At the LAK on r2SCAN geometries level, an In atom (bonded to 4 O; to 5 O without the defect; 2.36 Å from the defect) at an O vacancy holding one H (charge +1; as H on metal; the missing O was bonded to 3 In and 1 Ga; nearest metals Ga at 1.7 Å, In at 2.4 Å, In at 2.4 Å, In at 2.8 Å and Zn at 3.5 Å) in a-In–Ga–Zn–O with cation ratio In:Ga:Zn = 5:1:6 (remark: such values missed their lab check, which had only other elements; a learned potential made the glass) shows a C_Q (e²qQ/h) of ¹¹⁵In of 264 MHz.
According to DFT-r2SCAN, an In atom (bonded to 5 O and 1 H; to 6 O without the defect; 2.24 Å from the defect) at an O vacancy holding one H (charge +1; as H on metal; the missing O was bonded to 4 In; nearest metals In at 2.0 Å, In at 2.2 Å, In at 2.2 Å, In at 2.3 Å and Ga at 3.3 Å) in a-In–Ga–Zn–O with cation ratio In:Ga:Zn = 3:2:1 (remark: such values missed their lab check, which had only other elements; a learned potential made the glass) has a C_Q (e²qQ/h) of ¹¹⁵In of 334 MHz and a quadrupolar asymmetry parameter η$_{Q}$ of 0.73.
At the LAK on r2SCAN geometries level, an In atom (bonded to 5 O; 3.97 Å from the defect) at an O vacancy holding two H (charge 0; as two H on metals; the missing O was bonded to 3 In; nearest metals In at 1.8 Å, In at 2.3 Å, In at 2.4 Å, In at 3.1 Å and In at 3.3 Å) in amorphous In-Zn-O with In:Zn = 5:1 (remark: such values missed their lab check, which had only other elements; a learned potential made the glass) shows a C_Q (e²qQ/h) of ¹¹⁵In of -160 MHz.
At the DFT-r2SCAN level, an In atom (bonded to 6 O at 2.06 to 2.48 Å) in amorphous In-Ga-O with In:Ga = 3:1 (defect-free, quenched sample 5) (remark: such values missed their lab check, which had only other elements; a learned potential made the glass) shows a C_Q (e²qQ/h) of ¹¹⁵In of 308 MHz and a quadrupolar asymmetry parameter η$_{Q}$ of 0.11.
According to DFT-r2SCAN, an In atom (neighbours O at 2.05, 2.06, 2.08, 2.21 and 2.35 Å; nearest metal In at 3.01 Å; 2.61 Å from the defect) at interstitial H (charge +1; as a hydroxyl; nearest metals In at 2.6 Å, In at 2.6 Å, In at 3.0 Å, In at 3.4 Å and In at 3.4 Å) in amorphous In-Ga-O with In:Ga = 1:1 (remark: such values missed their lab check, which had only other elements; a learned potential made the glass) has a C_Q (e²qQ/h) of ¹¹⁵In of 307 MHz and a quadrupolar asymmetry parameter η$_{Q}$ of 0.60.
At the HSE06 on r2SCAN geometries level, an In atom (bonded to 6 O; 3.34 Å from the defect) at interstitial H (charge -1; as H on metal; nearest metals In at 1.7 Å, Zn at 1.8 Å, In at 2.1 Å, In at 3.3 Å and In at 3.4 Å) in amorphous In-Zn oxide (In:Zn = 2:1) (remark: such values missed their lab check, which had only other elements; a learned potential made the glass; usually not the lowest form at this charge) shows a C_Q (e²qQ/h) of ¹¹⁵In of 169 MHz.
According to HSE06 on r2SCAN geometries, an In atom (bonded to 5 O; 2.72 Å from the defect) at interstitial H (charge -1; as a hydroxyl; nearest metals In at 2.3 Å, Zn at 2.3 Å, Zn at 2.6 Å, In at 2.7 Å and In at 2.8 Å) in amorphous In-Ga-Zn oxide (In:Ga:Zn = 3:1:1) (remark: such values missed their lab check, which had only other elements; a learned potential made the glass; it may ionize in a larger cell; metals trap two of the electrons, and in HSE06 such forms are almost never as stable as charge +1; the sign means little, as η is near 1) has a C_Q (e²qQ/h) of ¹¹⁵In of 232 MHz.
According to HSE06 on r2SCAN geometries, an In atom (bonded to 6 O at 2.10 to 2.27 Å) in amorphous In-Ga-O with In:Ga = 2:1 (defect-free, quenched sample 5) (remark: such values missed their lab check, which had only other elements; a learned potential made the glass) has a C_Q (e²qQ/h) of ¹¹⁵In of 238 MHz.
According to DFT-r2SCAN, an In atom (neighbours O at 2.07, 2.11, 2.16, 2.18, 2.24 and 2.24 Å; nearest metal Ga at 2.88 Å; 3.06 Å from the defect) at interstitial H (charge +1; as a hydroxyl; nearest metals Ga at 2.4 Å, Ga at 2.6 Å, Ga at 2.9 Å, Ga at 2.9 Å and In at 3.1 Å) in amorphous In-Ga-O with In:Ga = 1:5 (remark: such values missed their lab check, which had only other elements; a learned potential made the glass; includes a lasting rearrangement of the glass) has a C_Q (e²qQ/h) of ¹¹⁵In of -215 MHz and a quadrupolar asymmetry parameter η$_{Q}$ of 0.42.
According to DFT-r2SCAN, an In atom (bonded to 5 O; to 4 O without the defect; 3.21 Å from the defect) at an O vacancy (charge +2; the missing O was bonded to 3 In and 1 Zn; nearest metals Zn at 2.0 Å, In at 2.2 Å, In at 2.6 Å, Zn at 2.8 Å and In at 3.2 Å) in amorphous In-Ga-Zn oxide (In:Ga:Zn = 2:1:2) (remark: such values missed their lab check, which had only other elements; a learned potential made the glass) has a C_Q (e²qQ/h) of ¹¹⁵In of -202 MHz and a quadrupolar asymmetry parameter η$_{Q}$ of 0.83.
At the DFT-r2SCAN level, an In atom (bonded to 5 O at 2.07 to 2.35 Å) in amorphous In-Zn-O with In:Zn = 1:2 (defect-free, quenched sample 4) (remark: such values missed their lab check, which had only other elements; a learned potential made the glass) shows a C_Q (e²qQ/h) of ¹¹⁵In of 225 MHz and a quadrupolar asymmetry parameter η$_{Q}$ of 0.54.
According to DFT-r2SCAN, an In atom (bonded to 5 O at 2.07 to 2.24 Å) in am-In$_{2}$O$_{3}$ (defect-free, quenched sample 5) (remark: such values missed their lab check, which had only other elements; a learned potential made the glass) has a C_Q (e²qQ/h) of ¹¹⁵In of -222 MHz and a quadrupolar asymmetry parameter η$_{Q}$ of 0.43.
At the HSE06 on r2SCAN geometries level, an In atom (bonded to 6 O; 2.57 Å from the defect) at interstitial H (charge -1; as a hydroxyl; nearest metals Zn at 2.3 Å, Zn at 2.4 Å, In at 2.6 Å, Ga at 2.6 Å and Ga at 2.7 Å) in a-In–Ga–Zn–O with cation ratio In:Ga:Zn = 2:3:1 (remark: such values missed their lab check, which had only other elements; a learned potential made the glass; metals trap two of the electrons, and in HSE06 such forms are almost never as stable as charge +1; includes a lasting rearrangement of the glass) shows a C_Q (e²qQ/h) of ¹¹⁵In of -122 MHz.
At the HSE06 on r2SCAN geometries level, an In atom (bonded to 6 O; 2.99 Å from the defect) at interstitial H (charge -1; as a hydroxyl; nearest metals In at 2.5 Å, In at 2.5 Å, Zn at 2.5 Å, In at 2.8 Å and In at 3.0 Å) in amorphous In-Ga-Zn oxide (In:Ga:Zn = 4:1:1) (remark: such values missed their lab check, which had only other elements; a learned potential made the glass; metals trap two of the electrons, and in HSE06 such forms are almost never as stable as charge +1; includes a lasting rearrangement of the glass; the sign means little, as η is near 1) shows a C_Q (e²qQ/h) of ¹¹⁵In of -114 MHz.
According to HSE06 on r2SCAN geometries, an In atom (bonded to 5 O at 2.09 to 2.41 Å) in amorphous In-Zn-O with In:Zn = 1:5 (defect-free, quenched sample 6) (remark: such values missed their lab check, which had only other elements; a learned potential made the glass) has a C_Q (e²qQ/h) of ¹¹⁵In of 196 MHz.
At the HSE06 on r2SCAN geometries level, an In atom (bonded to 5 O and 1 H; to 6 O without the defect; 2.40 Å from the defect) at an O vacancy holding one H (charge +1; as H on metal; the missing O was bonded to 2 In and 2 Zn; nearest metals Zn at 1.7 Å, In at 2.2 Å, In at 2.5 Å, Zn at 2.7 Å and Ga at 3.2 Å) in a-In–Ga–Zn–O with cation ratio In:Ga:Zn = 1:1:2 (remark: such values missed their lab check, which had only other elements; a learned potential made the glass) shows a C_Q (e²qQ/h) of ¹¹⁵In of 169 MHz.